With r²SCAN, we obtain for an O atom (bonded to 1 In, 1 Ga and 1 Zn; 3.34 Å from the defect) at interstitial H (charge -1; as a hydroxyl; nearest metals Zn at 2.6 Å, In at 2.7 Å, Ga at 3.4 Å, Ga at 3.5 Å and Zn at 3.6 Å) in low-density amorphous structure of InGaZnO4 at 5.24 grams per cubic centimetre (remark: not checked against measurements; a learned potential made the glass; metals trap two of the electrons, and in HSE06 such forms are almost never as stable as charge +1; includes a lasting rearrangement of the glass; without the cell's charged background, about 0.2 eV higher per unit of positive charge; with the core hole its sign may differ) an O 1s binding energy shift in the initial-state approximation, relative to the O mean in the pristine film of -0.14 eV and an initial-state ΔBE(O 1s) vs. the same atom without the defect of -0.01 eV. Calculations on an O atom (bonded to 1 Ga and 3 Zn; 2.93 Å from the defect) at interstitial H (charge +1; as a hydroxyl; nearest metals Zn at 2.3 Å, Zn at 2.4 Å, Zn at 2.5 Å, Ga at 2.8 Å and Zn at 2.8 Å) in amorphous In-Ga-Zn-O (In:Ga:Zn = 1:3:6) with r²SCAN (remark: not checked against measurements; a learned potential made the glass; without the cell's charged background, about 0.2 eV higher per unit of positive charge; with the core hole its sign may differ) yield an O 1s binding energy shift in the initial-state approximation, relative to the O mean in the pristine film of 0.00 eV and an initial-state ΔBE(O 1s) vs. the same atom without the defect of 0.02 eV. With r²SCAN, we obtain for an O atom (bonded to 3 Ga; 3.24 Å from the defect) at interstitial H (charge -1; as H on metal; nearest metals Ga at 1.5 Å, Ga at 2.7 Å, Ga at 2.8 Å, Ga at 3.2 Å and Zn at 3.4 Å) in amorphous Ga-Zn-O with Ga:Zn = 5:1 (remark: not checked against measurements; a learned potential made the glass; usually not the lowest form at this charge; without the cell's charged background, about 0.2 eV higher per unit of positive charge; with the core hole its sign may differ) an O 1s binding energy shift in the initial-state approximation, relative to the O mean in the pristine film of 0.09 eV and an initial-state ΔBE(O 1s) vs. the same atom without the defect of 0.07 eV. Calculations on an O atom (bonded to 3 Ga; 2.89 Å from the defect) at an O vacancy holding one H (charge +1; as H on metal; the missing O was bonded to 3 Ga; nearest metals Ga at 1.9 Å, Ga at 2.2 Å, Ga at 2.2 Å, Ga at 3.2 Å and Ga at 3.4 Å) in amorphous Ga2O3 (a-Ga2O3) with r²SCAN (remark: not checked against measurements; a learned potential made the glass; without the cell's charged background, about 0.2 eV higher per unit of positive charge; with the core hole its sign may differ) yield an O 1s binding energy shift in the initial-state approximation, relative to the O mean in the pristine film of 0.57 eV and an initial-state ΔBE(O 1s) vs. the same atom without the defect of 0.37 eV. Calculations on an O atom (bonded to 2 In and 2 Ga; 2.39 Å from the defect) at an O vacancy with one H 3.5 Å away (charge -1; as H on metal; the missing O was bonded to 1 In and 2 Ga; the metals nearest to the vacant site are In at 1.5 Å, Ga at 1.7 Å, In at 2.6 Å, Ga at 2.9 Å and Ga at 3.2 Å) in amorphous In-Ga-Zn-O (In:Ga:Zn = 1:2:1) with r²SCAN (remark: not checked against measurements; a learned potential made the glass; metals trap two of the electrons, and in HSE06 such forms are almost never as stable as charge +1; without the cell's charged background, about 0.2 eV higher per unit of positive charge; with the core hole its sign may differ) yield an O 1s binding energy shift in the initial-state approximation, relative to the O mean in the pristine film of 0.27 eV and an initial-state ΔBE(O 1s) vs. the same atom without the defect of -0.08 eV. With r²SCAN, we obtain for an O atom (bonded to 3 Ga; 3.62 Å from the defect) at interstitial H (charge -1; as H on metal; nearest metals In at 1.9 Å, In at 2.0 Å, Ga at 3.0 Å, Ga at 3.2 Å and In at 3.4 Å) in amorphous In-Ga-Zn-O (In:Ga:Zn = 2:3:1) (remark: not checked against measurements; a learned potential made the glass; the structure isn't a minimum in HSE06; usually not the lowest form at this charge; without the cell's charged background, about 0.2 eV higher per unit of positive charge; with the core hole its sign may differ) an O 1s binding energy shift in the initial-state approximation, relative to the O mean in the pristine film of 0.40 eV and an initial-state ΔBE(O 1s) vs. the same atom without the defect of 0.24 eV. With r²SCAN, we obtain for an O atom (bonded to 3 In; 3.10 Å from the defect) at an O vacancy (charge +2; the missing O was bonded to 3 In; nearest metals In at 2.5 Å, In at 2.6 Å, In at 2.6 Å, In at 3.4 Å and In at 3.4 Å) in amorphous In-Zn-O with In:Zn = 5:1 (remark: not checked against measurements; a learned potential made the glass; without the cell's charged background, about 0.2 eV higher per unit of positive charge; with the core hole its sign may differ) an O 1s binding energy shift in the initial-state approximation, relative to the O mean in the pristine film of -0.15 eV and an initial-state ΔBE(O 1s) vs. the same atom without the defect of 0.18 eV. Calculations on an O atom (bonded to 3 In and 1 Zn; 3.47 Å from the defect) at an O vacancy (charge +2; the missing O was bonded to 2 In and 1 Zn; nearest metals Zn at 1.5 Å, In at 2.1 Å, Zn at 2.7 Å, In at 2.9 Å and Zn at 3.1 Å) in amorphous In-Zn oxide (In:Zn = 2:1) with r²SCAN (remark: not checked against measurements; a learned potential made the glass; without the cell's charged background, about 0.2 eV higher per unit of positive charge; with the core hole its sign may differ) yield an O 1s binding energy shift in the initial-state approximation, relative to the O mean in the pristine film of 0.07 eV and an initial-state ΔBE(O 1s) vs. the same atom without the defect of -0.25 eV. Calculations on an O atom (bonded to 1 In and 2 Ga; 3.04 Å from the defect) at an O vacancy (charge 0; the missing O was bonded to 1 In and 2 Ga; nearest metals Ga at 1.4 Å, In at 1.7 Å, Ga at 2.6 Å, Ga at 3.5 Å and Ga at 3.5 Å) in amorphous In-Ga-O with In:Ga = 1:5 with r²SCAN (remark: not checked against measurements; a learned potential made the glass; includes a lasting rearrangement of the glass; with the core hole its sign may differ) yield an O 1s binding energy shift in the initial-state approximation, relative to the O mean in the pristine film of -0.34 eV and an initial-state ΔBE(O 1s) vs. the same atom without the defect of -0.25 eV. Calculations on an O atom (bonded to 2 In and 1 Ga; 3.69 Å from the defect) at interstitial H (charge -1; as a hydroxyl; nearest metals In at 2.6 Å, In at 2.8 Å, In at 2.8 Å, In at 2.8 Å and Ga at 2.8 Å) in amorphous In-Ga-O with In:Ga = 2:1 with r²SCAN (remark: not checked against measurements; a learned potential made the glass; metals trap two of the electrons, and in HSE06 such forms are almost never as stable as charge +1; includes a lasting rearrangement of the glass; without the cell's charged background, about 0.2 eV higher per unit of positive charge; with the core hole its sign may differ) yield an O 1s binding energy shift in the initial-state approximation, relative to the O mean in the pristine film of 0.09 eV and an initial-state ΔBE(O 1s) vs. the same atom without the defect of 0.35 eV. Calculations on an O atom (bonded to 4 In; 3.24 Å from the defect) at an O vacancy with one H 2.3 Å away (charge -1; as H on metal; the missing O was bonded to 3 In; the metals nearest to the vacant site are In at 1.3 Å, In at 2.0 Å, In at 2.5 Å, In at 3.7 Å and In at 3.8 Å) in amorphous In-Ga-O with In:Ga = 3:1 with r²SCAN (remark: not checked against measurements; a learned potential made the glass; the structure isn't a minimum in HSE06; it may ionize in a larger cell; metals trap two of the electrons, and in HSE06 such forms are almost never as stable as charge +1; without the cell's charged background, about 0.2 eV higher per unit of positive charge; with the core hole its sign may differ) yield an O 1s binding energy shift in the initial-state approximation, relative to the O mean in the pristine film of 0.11 eV and an initial-state ΔBE(O 1s) vs. the same atom without the defect of -0.03 eV. Calculations on an O atom (bonded to 3 In and 1 Ga; 2.92 Å from the defect) at interstitial H (charge -1; as H on metal; nearest metals Ga at 1.8 Å, In at 2.1 Å, In at 2.3 Å, In at 3.0 Å and Ga at 3.3 Å) in amorphous In-Ga-O with In:Ga = 1:1 with r²SCAN (remark: not checked against measurements; a learned potential made the glass; usually not the lowest form at this charge; without the cell's charged background, about 0.2 eV higher per unit of positive charge; with the core hole its sign may differ) yield an O 1s binding energy shift in the initial-state approximation, relative to the O mean in the pristine film of -0.10 eV and an initial-state ΔBE(O 1s) vs. the same atom without the defect of 0.15 eV. Calculations on an O atom (bonded to 2 In and 2 Ga; 3.51 Å from the defect) at interstitial H (charge -1; as a hydroxyl; nearest metals Ga at 2.3 Å, Ga at 2.5 Å, Ga at 2.5 Å, Ga at 2.6 Å and Ga at 2.7 Å) in amorphous In-Ga-Zn-O (In:Ga:Zn = 1:4:1) with r²SCAN (remark: not checked against measurements; a learned potential made the glass; it may ionize in a larger cell; metals trap two of the electrons, and in HSE06 such forms are almost never as stable as charge +1; without the cell's charged background, about 0.2 eV higher per unit of positive charge; with the core hole its sign may differ) yield an O 1s binding energy shift in the initial-state approximation, relative to the O mean in the pristine film of 0.20 eV and an initial-state ΔBE(O 1s) vs. the same atom without the defect of 0.05 eV. Calculations on an O atom (bonded to 2 Ga and 2 Zn; 3.70 Å from the defect) at an O vacancy holding one H (charge -1; as H on metal; the missing O was bonded to 2 Ga and 1 Zn; nearest metals Ga at 1.6 Å, Zn at 1.8 Å, Ga at 3.1 Å, Zn at 3.4 Å and Ga at 3.5 Å) in amorphous Ga-Zn-O with Ga:Zn = 2:1 with r²SCAN (remark: not checked against measurements; a learned potential made the glass; metals trap two of the electrons; without the cell's charged background, about 0.2 eV higher per unit of positive charge; with the core hole its sign may differ) yield an O 1s binding energy shift in the initial-state approximation, relative to the O mean in the pristine film of -0.24 eV and an initial-state ΔBE(O 1s) vs. the same atom without the defect of -0.06 eV. With r²SCAN, we obtain for an O atom (bonded to 3 In and 1 Zn; 3.48 Å from the defect) at an O vacancy with one H 2.1 Å away (charge -1; as H on metal; the missing O was bonded to 2 In and 1 Ga; the metals nearest to the vacant site are Ga at 1.5 Å, In at 1.7 Å, In at 2.3 Å, Ga at 3.8 Å and In at 3.9 Å) in amorphous In-Ga-Zn-O (In:Ga:Zn = 2:1:1) (remark: not checked against measurements; a learned potential made the glass; metals trap two of the electrons, and in HSE06 such forms are almost never as stable as charge +1; without the cell's charged background, about 0.2 eV higher per unit of positive charge; with the core hole its sign may differ) an O 1s binding energy shift in the initial-state approximation, relative to the O mean in the pristine film of 0.06 eV and an initial-state ΔBE(O 1s) vs. the same atom without the defect of -0.20 eV. With r²SCAN, we obtain for an O atom (of a hydroxyl; neighbours Zn at 1.97 Å (which has 4 O), Zn at 2.00 Å (4 O), Zn at 2.38 Å (4 O); H at 0.982 Å; 0.98 Å from the defect) at interstitial H (charge +1; as a hydroxyl; nearest metals Zn at 2.3 Å, Zn at 2.4 Å, Ga at 2.8 Å, Zn at 3.1 Å and Ga at 3.2 Å) in amorphous In-Ga-Zn-O (In:Ga:Zn = 1:1:2) (remark: not checked against measurements; a learned potential made the glass; without the cell's charged background, about 0.2 eV higher per unit of positive charge; with the core hole its sign may differ) an O 1s binding energy shift in the initial-state approximation, relative to the O mean in the pristine film of 0.46 eV and an initial-state ΔBE(O 1s) vs. the same atom without the defect of 0.58 eV. Calculations on an O atom (bonded to 2 In and 2 Zn; 2.58 Å from the defect) at an O vacancy holding one H (charge -1; as H on metal; the missing O was bonded to 2 In and 2 Zn; nearest metals Zn at 1.9 Å, In at 1.9 Å, Zn at 2.1 Å, In at 2.4 Å and Zn at 2.7 Å) in amorphous In-Zn-O with In:Zn = 1:3 with r²SCAN (remark: not checked against measurements; a learned potential made the glass; it may ionize in a larger cell; metals trap two of the electrons, and in HSE06 such forms are almost never as stable as charge +1; without the cell's charged background, about 0.2 eV higher per unit of positive charge; with the core hole its sign may differ) yield an O 1s binding energy shift in the initial-state approximation, relative to the O mean in the pristine film of 0.06 eV and an initial-state ΔBE(O 1s) vs. the same atom without the defect of 0.01 eV. With r²SCAN, we obtain for an O atom (bonded to 4 Zn; 3.80 Å from the defect) at an O vacancy holding one H (charge -1; as H on metal; the missing O was bonded to 5 Zn; nearest metals Zn at 2.0 Å, Zn at 2.0 Å, Zn at 2.2 Å, Zn at 2.4 Å and Zn at 2.5 Å) in amorphous Ga-Zn-O with Ga:Zn = 1:5 (remark: not checked against measurements; a learned potential made the glass; it may ionize in a larger cell; metals trap two of the electrons, and in HSE06 such forms are almost never as stable as charge +1; without the cell's charged background, about 0.2 eV higher per unit of positive charge; with the core hole its sign may differ) an O 1s binding energy shift in the initial-state approximation, relative to the O mean in the pristine film of -0.34 eV and an initial-state ΔBE(O 1s) vs. the same atom without the defect of -0.24 eV. With r²SCAN, we obtain for an O atom (bonded to 2 Ga and 1 Zn; 3.01 Å from the defect) at an O vacancy holding one H (charge +1; as H on metal; the missing O was bonded to 1 In, 1 Ga and 2 Zn; nearest metals In at 2.0 Å, Zn at 2.1 Å, Zn at 2.3 Å, Ga at 2.5 Å and In at 3.6 Å) in amorphous In-Ga-Zn-O (In:Ga:Zn = 3:2:1) (remark: not checked against measurements; a learned potential made the glass; includes a lasting rearrangement of the glass; without the cell's charged background, about 0.2 eV higher per unit of positive charge; with the core hole its sign may differ) an O 1s binding energy shift in the initial-state approximation, relative to the O mean in the pristine film of 0.30 eV and an initial-state ΔBE(O 1s) vs. the same atom without the defect of 0.21 eV. Calculations on an O atom (bonded to 1 In and 3 Zn; 2.95 Å from the defect) at interstitial H (charge +1; as a hydroxyl; nearest metals Zn at 2.2 Å, Zn at 2.5 Å, In at 2.6 Å, In at 2.6 Å and In at 2.8 Å) in amorphous In-Zn oxide (In:Zn = 1:2) with r²SCAN (remark: not checked against measurements; a learned potential made the glass; without the cell's charged background, about 0.2 eV higher per unit of positive charge; with the core hole its sign may differ) yield an O 1s binding energy shift in the initial-state approximation, relative to the O mean in the pristine film of 0.12 eV and an initial-state ΔBE(O 1s) vs. the same atom without the defect of 0.03 eV. With r²SCAN, we obtain for an O atom (bonded to 3 In and 1 Ga; 2.97 Å from the defect) at an O vacancy holding two H (charge +2; as one H on metal and a hydroxyl; the missing O was bonded to 1 In and 2 Ga; nearest metals Ga at 1.9 Å, In at 2.2 Å, Ga at 2.5 Å, Ga at 2.8 Å and Ga at 3.6 Å) in amorphous In-Ga oxide (In:Ga = 1:2) (remark: not checked against measurements; a learned potential made the glass; without the cell's charged background, about 0.2 eV higher per unit of positive charge; with the core hole its sign may differ) an O 1s binding energy shift in the initial-state approximation, relative to the O mean in the pristine film of -0.14 eV and an initial-state ΔBE(O 1s) vs. the same atom without the defect of 0.08 eV. Calculations on an O atom (bonded to 1 In and 3 Zn; to 2 In and 2 Zn without the defect; 3.31 Å from the defect) at an O vacancy (charge 0; the missing O was bonded to 1 In and 3 Zn; nearest metals Zn at 1.7 Å, Zn at 1.9 Å, Zn at 2.0 Å, In at 2.6 Å and Zn at 3.1 Å) in amorphous In-Zn-O with In:Zn = 1:5 with r²SCAN (remark: not checked against measurements; a learned potential made the glass; it may ionize in a larger cell; with the core hole its sign may differ) yield an O 1s binding energy shift in the initial-state approximation, relative to the O mean in the pristine film of -0.70 eV and an initial-state ΔBE(O 1s) vs. the same atom without the defect of -0.29 eV. With r²SCAN, we obtain for an O atom (bonded to 2 In and 2 Zn; 3.68 Å from the defect) (the higher in shift of 2 such) at interstitial H (charge -1; as a hydroxyl; nearest metals Zn at 2.5 Å, Zn at 2.8 Å, In at 2.8 Å, In at 2.8 Å and Zn at 2.8 Å) in amorphous In-Ga-Zn-O (In:Ga:Zn = 5:1:3) (remark: not checked against measurements; a learned potential made the glass; it may ionize in a larger cell; metals trap two of the electrons, and in HSE06 such forms are almost never as stable as charge +1; includes a lasting rearrangement of the glass; without the cell's charged background, about 0.2 eV higher per unit of positive charge; with the core hole its sign may differ) an O 1s binding energy shift in the initial-state approximation, relative to the O mean in the pristine film of 0.60 eV and an initial-state ΔBE(O 1s) vs. the same atom without the defect of 0.26 eV. With r²SCAN, we obtain for an O atom (bonded to 2 In and 2 Zn; 2.83 Å from the defect) at an O vacancy with one H 3.3 Å away (charge -1; as H on metal; the missing O was bonded to 2 In and 2 Zn; the metals nearest to the vacant site are In at 1.6 Å, Zn at 1.8 Å, Zn at 2.0 Å, Zn at 2.3 Å and Zn at 3.6 Å) in amorphous In-Ga-Zn oxide (In:Ga:Zn = 5:1:6) (remark: not checked against measurements; a learned potential made the glass; it may ionize in a larger cell; metals trap two of the electrons, and in HSE06 such forms are almost never as stable as charge +1; without the cell's charged background, about 0.2 eV higher per unit of positive charge; with the core hole its sign may differ) an O 1s binding energy shift in the initial-state approximation, relative to the O mean in the pristine film of -0.31 eV and an initial-state ΔBE(O 1s) vs. the same atom without the defect of -0.39 eV. With r²SCAN, we obtain for an O atom (bonded to 2 Ga and 1 Zn; 3.84 Å from the defect) at an O vacancy with one H 3.8 Å away (charge -1; as H on metal; the missing O was bonded to 3 Ga; the metals nearest to the vacant site are Ga at 1.4 Å, In at 2.1 Å, Zn at 2.4 Å, Ga at 3.3 Å and Ga at 3.4 Å) in amorphous In-Ga-Zn oxide (In:Ga:Zn = 1:3:2) (remark: not checked against measurements; a learned potential made the glass; metals trap two of the electrons, and in HSE06 such forms are almost never as stable as charge +1; without the cell's charged background, about 0.2 eV higher per unit of positive charge; with the core hole its sign may differ) an O 1s binding energy shift in the initial-state approximation, relative to the O mean in the pristine film of 0.62 eV and an initial-state ΔBE(O 1s) vs. the same atom without the defect of -0.01 eV. With r²SCAN, we obtain for an O atom (bonded to 3 In; to 4 In without the defect; 3.11 Å from the defect) at interstitial H (charge -1; as a hydroxyl; nearest metals In at 2.5 Å, In at 2.6 Å, In at 2.8 Å, In at 2.9 Å and In at 3.3 Å) in amorphous In2O3 (a-In2O3) (remark: not checked against measurements; a learned potential made the glass; it may ionize in a larger cell; metals trap two of the electrons, and in HSE06 such forms are almost never as stable as charge +1; without the cell's charged background, about 0.2 eV higher per unit of positive charge; with the core hole its sign may differ) an O 1s binding energy shift in the initial-state approximation, relative to the O mean in the pristine film of 0.03 eV and an initial-state ΔBE(O 1s) vs. the same atom without the defect of -0.18 eV. With r²SCAN, we obtain for an O atom (bonded to 4 Zn; 3.43 Å from the defect) at interstitial H (charge +1; as a hydroxyl; nearest metals Ga at 2.4 Å, Zn at 2.4 Å, Zn at 2.5 Å, Zn at 2.9 Å and Zn at 3.0 Å) in amorphous Ga-Zn-O with Ga:Zn = 1:2 (remark: not checked against measurements; a learned potential made the glass; includes a lasting rearrangement of the glass; without the cell's charged background, about 0.2 eV higher per unit of positive charge; with the core hole its sign may differ) an O 1s binding energy shift in the initial-state approximation, relative to the O mean in the pristine film of -0.15 eV and an initial-state ΔBE(O 1s) vs. the same atom without the defect of 0.04 eV. Calculations on an O atom (bonded to 2 In and 1 Ga; to 3 In and 1 Ga without the defect; 3.18 Å from the defect) at interstitial H (charge +1; as a hydroxyl; nearest metals Zn at 2.3 Å, Zn at 2.5 Å, In at 2.6 Å, In at 2.8 Å and In at 2.8 Å) in amorphous In-Ga-Zn-O (In:Ga:Zn = 3:1:1) with r²SCAN (remark: not checked against measurements; a learned potential made the glass; includes a lasting rearrangement of the glass; without the cell's charged background, about 0.2 eV higher per unit of positive charge; with the core hole its sign may differ) yield an O 1s binding energy shift in the initial-state approximation, relative to the O mean in the pristine film of 0.19 eV and an initial-state ΔBE(O 1s) vs. the same atom without the defect of -0.34 eV. With r²SCAN, we obtain for an O atom (bonded to 1 In, 1 Ga and 2 Zn; 2.62 Å from the defect) at interstitial H (charge -1; as H on metal; nearest metals Zn at 1.6 Å, Zn at 1.7 Å, Zn at 2.8 Å, Zn at 2.8 Å and Ga at 3.0 Å) in amorphous In-Ga-Zn-O (In:Ga:Zn = 2:1:3) (remark: not checked against measurements; a learned potential made the glass; usually not the lowest form at this charge; without the cell's charged background, about 0.2 eV higher per unit of positive charge; with the core hole its sign may differ) an O 1s binding energy shift in the initial-state approximation, relative to the O mean in the pristine film of 0.04 eV and an initial-state ΔBE(O 1s) vs. the same atom without the defect of -0.28 eV. With r²SCAN, we obtain for an O atom (bonded to 1 In, 1 Ga and 1 Zn; 3.36 Å from the defect) at an O vacancy (charge 0; the missing O was bonded to 3 In and 1 Zn; nearest metals In at 1.9 Å, In at 2.2 Å, Zn at 2.5 Å, In at 2.6 Å and Ga at 3.2 Å) in amorphous In-Ga-Zn oxide (In:Ga:Zn = 4:1:1) (remark: not checked against measurements; a learned potential made the glass; with the core hole its sign may differ) an O 1s binding energy shift in the initial-state approximation, relative to the O mean in the pristine film of 0.54 eV and an initial-state ΔBE(O 1s) vs. the same atom without the defect of 0.25 eV. With r²SCAN, we obtain for an O atom (bonded to 3 In and 1 Zn; 3.52 Å from the defect) at interstitial H (charge +1; as a hydroxyl; nearest metals Ga at 2.4 Å, In at 2.6 Å, In at 2.8 Å, In at 2.9 Å and Zn at 3.2 Å) in amorphous In-Ga-Zn oxide (In:Ga:Zn = 10:1:1) (remark: not checked against measurements; a learned potential made the glass; includes a lasting rearrangement of the glass; without the cell's charged background, about 0.2 eV higher per unit of positive charge; with the core hole its sign may differ) an O 1s binding energy shift in the initial-state approximation, relative to the O mean in the pristine film of -0.37 eV and an initial-state ΔBE(O 1s) vs. the same atom without the defect of -0.09 eV. With r²SCAN, we obtain for an O atom (bonded to 4 Zn; 2.78 Å from the defect) at an O vacancy holding one H (charge -1; as H on metal; the missing O was bonded to 1 In, 1 Ga and 2 Zn; nearest metals Ga at 1.9 Å, Zn at 2.1 Å, In at 2.4 Å, Zn at 2.6 Å and In at 3.3 Å) in amorphous In-Ga-Zn-O (In:Ga:Zn = 1:1:4) (remark: not checked against measurements; a learned potential made the glass; it may ionize in a larger cell; metals trap two of the electrons, and in HSE06 such forms are almost never as stable as charge +1; without the cell's charged background, about 0.2 eV higher per unit of positive charge; with the core hole its sign may differ) an O 1s binding energy shift in the initial-state approximation, relative to the O mean in the pristine film of 0.05 eV and an initial-state ΔBE(O 1s) vs. the same atom without the defect of 0.10 eV.